Simulation summary

1. an extra H atom in amorphous Ti47N33O20, mean over cells, no tunneling: PBEsol + harmonic transition-state theory on rescaled r2SCAN geometries and vibrations (remark: not checked against measurements; for H in metallic glasses such barriers are mostly above the measured ones; a learned potential made the glass; may be off by several orders of magnitude) log10 of the diffusivity in m²/s (25 °C) -33.2, log10 of the diffusivity in m²/s (100 °C) -27.8, log10 of the diffusivity in m²/s (400 °C) -18.1
2. Ni2Al3 (P-3m1), P migration by the interstitial mechanism, at rest P takes a site of Al and pushes that atom out, in the fastest direction, within the (001) plane: RPBE + harmonic transition-state theory on rescaled r2SCAN geometries and vibrations (remark: not checked against measurements; one saddle of the network is mostly a move of host atoms, with an assumed prefactor; most of the impurity would be trapped at vacancies, so a measured diffusivity would be lower) log10 of the diffusivity in m²/s (100 °C) -15.0, log10 of the diffusivity in m²/s (400 °C) -11.2, log10 of the diffusivity in m²/s (800 °C) -9.5, activation energy of diffusion (Arrhenius slope at 400 °C) 0.62 eV, log10 of the diffusion prefactor D0 in m²/s (400 °C) -6.5
3. TiAl3 (I4/mmm), migration of the Br interstitial, at rest Br takes a site of Al and pushes that atom out, in the fastest direction, within the (001) plane: PBEsol + harmonic transition-state theory on rescaled r2SCAN geometries and vibrations (remark: not checked against measurements; one saddle of the network is mostly a move of host atoms, with an assumed prefactor; most of the impurity would be trapped at vacancies, so a measured diffusivity would be lower) log10 of the diffusivity in m²/s (100 °C) -19.9, log10 of the diffusivity in m²/s (400 °C) -14.5, log10 of the diffusivity in m²/s (800 °C) -11.9, activation energy of diffusion (Arrhenius slope at 400 °C) 0.91 eV, log10 of the diffusion prefactor D0 in m²/s (400 °C) -7.7
4. Co (P6_3/mmc), migration of the C interstitial, ferromagnetic, in the fastest direction, within the (001) plane: RPBE + harmonic transition-state theory (remark: this method missed its lab check on diffusivities) log10 of the diffusivity in m²/s (100 °C) -22.8, log10 of the diffusivity in m²/s (400 °C) -15.1, log10 of the diffusivity in m²/s (800 °C) -11.6, activation energy of diffusion (Arrhenius slope at 400 °C) 1.27 eV, log10 of the diffusion prefactor D0 in m²/s (400 °C) -5.6
5. Al3Sc (Pm-3m), migration of the Br interstitial, at rest Br takes a site of Al and pushes that atom out: r2SCAN + harmonic transition-state theory (remark: not checked against measurements; the small cell strains the saddle, raising its energy; most of the impurity would be trapped at vacancies, so a measured diffusivity would be lower) log10 of the diffusivity in m²/s (100 °C) -28.0, log10 of the diffusivity in m²/s (400 °C) -18.9, log10 of the diffusivity in m²/s (800 °C) -14.6, activation energy of diffusion (Arrhenius slope at 400 °C) 1.51 eV, log10 of the diffusion prefactor D0 in m²/s (400 °C) -7.5
6. IrO2 (P4_2/mnm), migration of the He interstitial, in the slowest direction, within the (001) plane: r2SCAN+rVV10 + harmonic transition-state theory on rescaled r2SCAN geometries and vibrations (remark: not checked against measurements; rough, as the barrier is comparable to kT) log10 of the diffusivity in m²/s (100 °C) -29.2, log10 of the diffusivity in m²/s (400 °C) -19.2, log10 of the diffusivity in m²/s (800 °C) -14.5, activation energy of diffusion (Arrhenius slope at 400 °C) 1.67 eV, log10 of the diffusion prefactor D0 in m²/s (400 °C) -6.7
7. Ta (Im-3m), migration of the Ar interstitial: PBEsol + harmonic transition-state theory on rescaled r2SCAN geometries and vibrations (remark: not checked against measurements; most of the impurity would be trapped at vacancies, so a measured diffusivity would be lower) log10 of the diffusivity in m²/s (100 °C) -15.8, log10 of the diffusivity in m²/s (400 °C) -11.9, log10 of the diffusivity in m²/s (800 °C) -10.1, activation energy of diffusion (Arrhenius slope at 400 °C) 0.65 eV, log10 of the diffusion prefactor D0 in m²/s (400 °C) -7.0
8. VN (P-6m2), F migration by the interstitial mechanism, on the way F takes a site of N and pushes that atom out, in the fastest direction, nearly isotropic: r2SCAN + harmonic transition-state theory (remark: not checked against measurements; a lower path may have been missed; most of the impurity would be trapped at vacancies, so a measured diffusivity would be lower) log10 of the diffusivity in m²/s (100 °C) -60.0, log10 of the diffusivity in m²/s (400 °C) -35.7, log10 of the diffusivity in m²/s (800 °C) -24.5, activation energy of diffusion (Arrhenius slope at 400 °C) 4.03 eV, log10 of the diffusion prefactor D0 in m²/s (400 °C) -5.5
9. TiSi2 (Cmcm), migration of the N interstitial, in the fastest direction, along [001]: PBEsol + harmonic transition-state theory on rescaled r2SCAN geometries and vibrations (remark: not checked against measurements; an unconverged hop may be higher) log10 of the diffusivity in m²/s (100 °C) -20.5, log10 of the diffusivity in m²/s (400 °C) -14.0, log10 of the diffusivity in m²/s (800 °C) -11.0, activation energy of diffusion (Arrhenius slope at 400 °C) 1.08 eV, log10 of the diffusion prefactor D0 in m²/s (400 °C) -5.9
10. RhSi (Pnma), migration of the I interstitial, at rest I takes a site of Si and pushes that atom out, in the slowest direction, along [100]: PBEsol + harmonic transition-state theory on rescaled r2SCAN geometries and vibrations (remark: not checked against measurements; the lowest interstitial has a host atom off its site, which may take a high barrier to reach; the small cell strains the interstitial, raising its energy; the small cell strains the saddle, raising its energy; one saddle of the network is mostly a move of host atoms, with an assumed prefactor; a lower path may have been missed; most of the impurity would be trapped at vacancies, so a measured diffusivity would be lower) log10 of the diffusivity in m²/s (100 °C) -45.7, log10 of the diffusivity in m²/s (400 °C) -28.3, log10 of the diffusivity in m²/s (800 °C) -20.2, activation energy of diffusion (Arrhenius slope at 400 °C) 2.90 eV, log10 of the diffusion prefactor D0 in m²/s (400 °C) -6.6
11. Os (P6_3/mmc), migration of the F interstitial, in the slowest direction, within the (001) plane: RPBE + harmonic transition-state theory on rescaled r2SCAN geometries and vibrations (remark: not checked against measurements; most of the impurity would be trapped at vacancies, so a measured diffusivity would be lower; reaching this path from the most stable site may cost more) log10 of the diffusivity in m²/s (100 °C) -22.7, log10 of the diffusivity in m²/s (400 °C) -15.4, log10 of the diffusivity in m²/s (800 °C) -12.0, activation energy of diffusion (Arrhenius slope at 400 °C) 1.21 eV, log10 of the diffusion prefactor D0 in m²/s (400 °C) -6.3
12. Mo3Al (Pm-3n), migration of the He interstitial: RPBE + harmonic transition-state theory on rescaled r2SCAN geometries and vibrations (remark: not checked against measurements; most of the impurity would be trapped at vacancies, so a measured diffusivity would be lower) log10 of the diffusivity in m²/s (100 °C) -9.4, log10 of the diffusivity in m²/s (400 °C) -8.2, log10 of the diffusivity in m²/s (800 °C) -7.7, activation energy of diffusion (Arrhenius slope at 400 °C) 0.19 eV, log10 of the diffusion prefactor D0 in m²/s (400 °C) -6.7
13. CoSi (P2_13), migration of the B interstitial: RPBE + harmonic transition-state theory on rescaled r2SCAN geometries and vibrations (remark: not checked against measurements; most of the impurity would be trapped at vacancies, so a measured diffusivity would be lower) log10 of the diffusivity in m²/s (100 °C) -24.9, log10 of the diffusivity in m²/s (400 °C) -16.4, log10 of the diffusivity in m²/s (800 °C) -12.4, activation energy of diffusion (Arrhenius slope at 400 °C) 1.43 eV, log10 of the diffusion prefactor D0 in m²/s (400 °C) -5.7
14. MoP (P-6m2), F migration by the interstitial mechanism, in the slowest direction, within the (001) plane: r2SCAN+rVV10 + harmonic transition-state theory on rescaled r2SCAN geometries and vibrations (remark: not checked against measurements) log10 of the diffusivity in m²/s (100 °C) -41.5, log10 of the diffusivity in m²/s (400 °C) -25.5, log10 of the diffusivity in m²/s (800 °C) -18.1, activation energy of diffusion (Arrhenius slope at 400 °C) 2.66 eV, log10 of the diffusion prefactor D0 in m²/s (400 °C) -5.6
15. additional O atom in a-TaB2, mean over cells, no tunneling: r2SCAN + harmonic transition-state theory (remark: not checked against measurements; a saddle's energy may be too low, if the glass itself settled; a most stable site has a host atom moved to another place, and a lower one may have been missed; one hop may have a higher saddle; an unconverged hop may be higher; for H in metallic glasses such barriers are mostly above the measured ones; a learned potential made the glass; may be off by several orders of magnitude) log10 of the diffusivity in m²/s (25 °C) -59.1, log10 of the diffusivity in m²/s (100 °C) -48.6, log10 of the diffusivity in m²/s (400 °C) -30.0
16. an extra Ar atom in amorphous Ti35Al15N50, mean over cells, no tunneling: PBEsol + harmonic transition-state theory on rescaled r2SCAN geometries and vibrations (remark: not checked against measurements; a site's energy may be too low, if the glass itself settled; a cell of the glass isn't fully settled; the settled glass's own saddles weren't calculated, which makes the barrier unsure; a most stable site has a host atom moved to another place, and a lower one may have been missed; an unconverged hop may be higher; the glass itself settled at a site, which makes this unsure; mostly host atoms move at a saddle, so the prefactor is poor; for H in metallic glasses such barriers are mostly above the measured ones; a learned potential made the glass; may be off by several orders of magnitude) log10 of the diffusivity in m²/s (25 °C) -89.4, log10 of the diffusivity in m²/s (100 °C) -72.9, log10 of the diffusivity in m²/s (400 °C) -43.5
17. Ti2N (P4_2/mnm), migration of the Br interstitial, in the fastest direction, along [001]: PBEsol + harmonic transition-state theory on rescaled r2SCAN geometries and vibrations (remark: not checked against measurements; the small cell strains the saddle, raising its energy; one saddle of the network is mostly a move of host atoms, with an assumed prefactor; rough, as the barrier is comparable to kT) log10 of the diffusivity in m²/s (100 °C) -8.8, log10 of the diffusivity in m²/s (400 °C) -8.2, log10 of the diffusivity in m²/s (800 °C) -8.0, activation energy of diffusion (Arrhenius slope at 400 °C) 0.10 eV, log10 of the diffusion prefactor D0 in m²/s (400 °C) -7.5
18. Ru2Al3 (I4/mmm), migration of the Br interstitial, in the slowest direction, along [001]: PBEsol + harmonic transition-state theory on rescaled r2SCAN geometries and vibrations (remark: not checked against measurements; the small cell strains the interstitial, raising its energy; the small cell strains the saddle, raising its energy; most of the impurity would be trapped at vacancies, so a measured diffusivity would be lower; reaching this path from the most stable site may cost more) log10 of the diffusivity in m²/s (100 °C) -45.8, log10 of the diffusivity in m²/s (400 °C) -27.9, log10 of the diffusivity in m²/s (800 °C) -19.6, activation energy of diffusion (Arrhenius slope at 400 °C) 2.98 eV, log10 of the diffusion prefactor D0 in m²/s (400 °C) -5.6
19. an extra N atom in amorphous TiN, mean over cells, no tunneling: RPBE + harmonic transition-state theory on rescaled r2SCAN geometries and vibrations (remark: not checked against measurements; a most stable site has a host atom moved to another place, and a lower one may have been missed; exchange with the host's own atoms wasn't searched, and may be easier; for H in metallic glasses such barriers are mostly above the measured ones; a learned potential made the glass; may be off by several orders of magnitude) log10 of the diffusivity in m²/s (25 °C) -61.5, log10 of the diffusivity in m²/s (100 °C) -50.5, log10 of the diffusivity in m²/s (400 °C) -30.8
20. NbSi2 (P6222), H migration by the interstitial mechanism, no tunneling, in the slowest direction, within the (001) plane: RPBE + harmonic transition-state theory on rescaled r2SCAN geometries and vibrations (remark: not checked against measurements) log10 of the diffusivity in m²/s (100 °C) -12.6, log10 of the diffusivity in m²/s (400 °C) -9.9, log10 of the diffusivity in m²/s (800 °C) -8.6, activation energy of diffusion (Arrhenius slope at 400 °C) 0.46 eV, log10 of the diffusion prefactor D0 in m²/s (400 °C) -6.4
21. HfB2 (P6/mmm), migration of the H interstitial, no tunneling, in the slowest direction, along [001]: RPBE + harmonic transition-state theory on rescaled r2SCAN geometries and vibrations (remark: not checked against measurements) log10 of the diffusivity in m²/s (100 °C) -22.5, log10 of the diffusivity in m²/s (400 °C) -15.0, log10 of the diffusivity in m²/s (800 °C) -11.5, activation energy of diffusion (Arrhenius slope at 400 °C) 1.24 eV, log10 of the diffusion prefactor D0 in m²/s (400 °C) -5.7
22. NbAl3 (I4/mmm), migration of the S interstitial, in the slowest direction, nearly isotropic: PBEsol + harmonic transition-state theory on rescaled r2SCAN geometries and vibrations (remark: not checked against measurements; most of the impurity would be trapped at vacancies, so a measured diffusivity would be lower; reaching this path from the most stable site may cost more) log10 of the diffusivity in m²/s (100 °C) -21.7, log10 of the diffusivity in m²/s (400 °C) -14.4, log10 of the diffusivity in m²/s (800 °C) -11.1, activation energy of diffusion (Arrhenius slope at 400 °C) 1.22 eV, log10 of the diffusion prefactor D0 in m²/s (400 °C) -5.3
23. CoSi2 (Fm-3m), migration of the O interstitial: RPBE + harmonic transition-state theory on rescaled r2SCAN geometries and vibrations (remark: not checked against measurements; one saddle of the network is mostly a move of host atoms, with an assumed prefactor; one hop wasn't confirmed by a DFT saddle, so a barrier may be higher) log10 of the diffusivity in m²/s (100 °C) -20.1, log10 of the diffusivity in m²/s (400 °C) -14.3, log10 of the diffusivity in m²/s (800 °C) -11.6, activation energy of diffusion (Arrhenius slope at 400 °C) 0.96 eV, log10 of the diffusion prefactor D0 in m²/s (400 °C) -7.1
24. PtAl2 (Fm-3m), Cl migration by the interstitial mechanism, at rest Cl takes a site of Pt and pushes that atom out: r2SCAN+rVV10 + harmonic transition-state theory on rescaled r2SCAN geometries and vibrations (remark: not checked against measurements; the lowest interstitial has a host atom off its site, which may take a high barrier to reach; in the undisturbed crystal it would dissolve less, bind to vacancies much more strongly and perhaps move faster; an unconverged hop may be higher; reaching this path from the most stable site may cost more) log10 of the diffusivity in m²/s (100 °C) -38.2, log10 of the diffusivity in m²/s (400 °C) -24.3, log10 of the diffusivity in m²/s (800 °C) -17.9, activation energy of diffusion (Arrhenius slope at 400 °C) 2.30 eV, log10 of the diffusion prefactor D0 in m²/s (400 °C) -7.1
25. NbN (P-6m2), migration of the F interstitial, in the fastest direction, along [001]: r2SCAN+rVV10 + harmonic transition-state theory on rescaled r2SCAN geometries and vibrations (remark: not checked against measurements) log10 of the diffusivity in m²/s (100 °C) -47.4, log10 of the diffusivity in m²/s (400 °C) -29.0, log10 of the diffusivity in m²/s (800 °C) -20.4, activation energy of diffusion (Arrhenius slope at 400 °C) 3.07 eV, log10 of the diffusion prefactor D0 in m²/s (400 °C) -6.0
26. additional Cl atom in a-Ta50C25N25, mean over cells, no tunneling: RPBE + harmonic transition-state theory on rescaled r2SCAN geometries and vibrations (remark: not checked against measurements; a site's energy may be too low, if the glass itself settled; a most stable site has a host atom moved to another place, and a lower one may have been missed; mostly host atoms move at a saddle, so the prefactor is poor; the glass itself settled at a site, which makes this unsure; for H in metallic glasses such barriers are mostly above the measured ones; a learned potential made the glass; may be off by several orders of magnitude) log10 of the diffusivity in m²/s (25 °C) -79.4, log10 of the diffusivity in m²/s (100 °C) -64.9, log10 of the diffusivity in m²/s (400 °C) -39.1
27. W2C (P-31m), F migration by the interstitial mechanism, in the slowest direction, along [001]: r2SCAN + harmonic transition-state theory (remark: not checked against measurements; most of the impurity would be trapped at vacancies, so a measured diffusivity would be lower; reaching this path from the most stable site may cost more) log10 of the diffusivity in m²/s (100 °C) -39.5, log10 of the diffusivity in m²/s (400 °C) -24.9, log10 of the diffusivity in m²/s (800 °C) -18.2, activation energy of diffusion (Arrhenius slope at 400 °C) 2.41 eV, log10 of the diffusion prefactor D0 in m²/s (400 °C) -6.9
28. IrAl (Pm-3m), migration of the He interstitial: r2SCAN+rVV10 + harmonic transition-state theory on rescaled r2SCAN geometries and vibrations (remark: not checked against measurements; the real crystal is probably full of vacancies, unlike this ideal one; most of the impurity would be trapped at vacancies, so a measured diffusivity would be lower) log10 of the diffusivity in m²/s (100 °C) -18.4, log10 of the diffusivity in m²/s (400 °C) -12.9, log10 of the diffusivity in m²/s (800 °C) -10.3, activation energy of diffusion (Arrhenius slope at 400 °C) 0.91 eV, log10 of the diffusion prefactor D0 in m²/s (400 °C) -6.0
29. Al (Fm-3m), migration of the Br interstitial: PBEsol + harmonic transition-state theory on rescaled r2SCAN geometries and vibrations (remark: not checked against measurements; the small cell strains the interstitial, raising its energy; the small cell strains the saddle, raising its energy; the barrier differs much at the rougher settings that chose the path; most of the impurity would be trapped at vacancies, so a measured diffusivity would be lower) log10 of the diffusivity in m²/s (100 °C) -10.5, log10 of the diffusivity in m²/s (400 °C) -8.6, log10 of the diffusivity in m²/s (800 °C) -7.7, activation energy of diffusion (Arrhenius slope at 400 °C) 0.31 eV, log10 of the diffusion prefactor D0 in m²/s (400 °C) -6.2
30. VC (Fm-3m), migration of the O interstitial, at rest O takes a site of C and pushes that atom out: PBEsol + harmonic transition-state theory on rescaled r2SCAN geometries and vibrations (remark: not checked against measurements; run without spin, though r2SCAN would give the crystal moments; a lower path may have been missed; most of the impurity would be trapped at vacancies, so a measured diffusivity would be lower) log10 of the diffusivity in m²/s (100 °C) -58.6, log10 of the diffusivity in m²/s (400 °C) -35.5, log10 of the diffusivity in m²/s (800 °C) -24.7, activation energy of diffusion (Arrhenius slope at 400 °C) 3.85 eV, log10 of the diffusion prefactor D0 in m²/s (400 °C) -6.7
31. ScAl (Pm-3m), migration of the B interstitial: PBEsol + harmonic transition-state theory on rescaled r2SCAN geometries and vibrations (remark: not checked against measurements; the whole cell distorts at a saddle, so it may depend much on the cell's size) log10 of the diffusivity in m²/s (100 °C) -15.1, log10 of the diffusivity in m²/s (400 °C) -11.2, log10 of the diffusivity in m²/s (800 °C) -9.4, activation energy of diffusion (Arrhenius slope at 400 °C) 0.65 eV, log10 of the diffusion prefactor D0 in m²/s (400 °C) -6.4
32. Ni3Al (Pm-3m), Br migration by the interstitial mechanism, on the way Br takes a site of Ni and pushes that atom out: r2SCAN+rVV10 + harmonic transition-state theory on rescaled r2SCAN geometries and vibrations (remark: not checked against measurements; run without spin, though r2SCAN would give the crystal moments; the small cell strains the interstitial, raising its energy; the small cell strains the saddle, raising its energy; most of the impurity would be trapped at vacancies, so a measured diffusivity would be lower) log10 of the diffusivity in m²/s (100 °C) -17.2, log10 of the diffusivity in m²/s (400 °C) -12.5, log10 of the diffusivity in m²/s (800 °C) -10.3, activation energy of diffusion (Arrhenius slope at 400 °C) 0.78 eV, log10 of the diffusion prefactor D0 in m²/s (400 °C) -6.6